First-principles data

crystal, space group, theory, result
Ag3Sn, Cmcm, r2SCAN, mean Bader basin volume V_Bader of Ag 18.1 Å³; mean Bader basin volume V_Bader of Sn 20.9 Å³
LiSrInF6, No. 149, r2SCAN, hull distance 34 meV atom⁻¹; cohesive energy 4.59 eV atom⁻¹; ρ_calc 4.11 g/cm³